Q: What does HSE06 give for Au_B in Al₇BN₈ (No. 8) (an ordered alloy) (remark: spin-orbit coupling matters here, and is left out; less sure for a partly filled d or f shell; a lower state may be missing; the host's gap may be too narrow)?
A: The (+1/0) donor level above the valence band is 0.73 eV, the (+1/0) donor level below the conduction band is 4.32 eV, the (0/−1) acceptor level above the valence band is 1.49 eV and the (0/−1) acceptor level below the conduction band is 3.56 eV.

Q: What does r²SCAN give for near-interface O vacancy in Si₂N₂O/Si(001) (0.3 Å into the amorphous Si2N2O from interface 1, at a site bonded to 2 Si) (remark: one site in one model; one charge is only metastable; includes a wider rearrangement of the stack; the carrier is trapped on other atoms nearby; the same calculation in HSE06 missed its lab check)?
A: The ε(+1/0) − E_VBM, Si is -0.16 eV.

Task: estimate the HSE06 ΔSCF on r²SCAN+rVV10 geometries result for a C atom (in CH4InO; bonded to 3 H and In) of the adsorbed product of the step O-InMe2* + H2O → O-InMe(OH)* + CH4 (earlier: InMe3 binds at O-H and loses Me as CH4) on hydroxylated (111)-oriented slab of bixbyite In₂O₃ with 3.4 bridged OH groups per nm² (coverage 0.56 per nm²) (remark: not checked against measurements; the product may have lower forms).
Answer: C 1s BE shift relative to C coordinated to 3 H and one In in trimethylindium (TMI) vapor -0.61 eV

Task: estimate the LAK on r²SCAN+rVV10 geometries result for I-doped 2H-MoSe₂ (P63/mmc, 6.25% of Se sites substituted, 2.0×10²¹ cm⁻³) (bulk layered crystal, periodic array of neutral dopants, at the undoped r2SCAN+rVV10 lattice, no spin-orbit coupling) (remark: not checked against measurements; its carriers are neither clearly free nor bound; the conduction band edge is ill-defined).
Answer: shift on doping of the fourth-lowest level into which the conduction band edge splits (majority spin) 0.178 eV and spectral weight of the fourth-lowest level into which the conduction band edge splits (majority spin) 10 %

Task: estimate the DD-PBE0 on HSE06 geometries result for Zr_Ga in zincblende gallium phosphide (charge -1, spin 1, about Td symmetry, nucleus: Ga with 4 P at 2.33 to 2.37 Å, 3.91 Å from the atom with the most spin, mean of 12 alike) (remark: a mean over unlike nuclei or directions).
Answer: site spin magnetisation (Voronoi-cell integration) 0.023 electrons

Task: estimate the r²SCAN+rVV10//rev-vdW-DF2 result for the elementary step SiH₂I₂* → SiH₂I* + I* on NbSi₂(101̄2) (Si termination) with N(CH₃)₂ pre-adsorbed at 3.9 per nm² (1.53 nm² cell) (remark: the same calculation in rev-vdW-DF2 missed its lab check on clean surfaces' barriers; an adsorbed state may be short-lived; it may split as it lands; the layer rearranges into a higher form than its reference, and a lower one may exist; only an estimate, as no saddle converged).
Answer: activation energy (E_a) relative to the adsorbed reactant state 0.70 eV

Task: estimate the r²SCAN molecular dynamics result for the recoil ejection of Ti from the surface of bare rutile TiO2(110) (kick along the outward normal to the Ti atom, which has 5 Ti-O bonds to the surface and lies 1.44 Å below the highest atom, 1.15 nm² cell at 0 K, one trajectory after a recoil of 27.24 eV).
Answer: sphere-integrated magnetic moment on the Ti after 5.21 fs 0.00 μ_B, sphere-integrated magnetic moment on the Ti after 10.64 fs 0.00 μ_B, sphere-integrated magnetic moment on the Ti after 15.49 fs 0.00 μ_B, sphere-integrated magnetic moment on the Ti after 22.06 fs 1.24 μ_B, sphere-integrated magnetic moment on the Ti after 28.35 fs 1.84 μ_B and sphere-integrated magnetic moment on the Ti after 36.95 fs 1.91 μ_B

Q: What does r²SCAN give for a nearest-neighbor Be_Si–P_C pair in 4H-silicon carbide (4H polytype, charge -1, on the Si site with 4 C at 1.89 to 1.90 Å and the C site with 4 Si at 1.89 Å) (remark: such values missed their lab check; the frozen core may make Si's shifts 10 to 20% too large)?
A: The average change in silicon 2p binding energy from its perfect-crystal value for 3 atoms 2.7 Å from the defect center (initial-state approximation) is -0.42 eV, the average change in silicon 2p binding energy from its perfect-crystal value for 4 atoms 3.1 Å from the defect center (initial-state approximation) is -0.55 eV, the average change in silicon 2p binding energy from its perfect-crystal value for 2 atoms 3.5 Å from the defect center (initial-state approximation) is -0.64 eV and the average change in silicon 2p binding energy from its perfect-crystal value for 2 atoms 3.7 Å from the defect center (initial-state approximation) is -0.66 eV.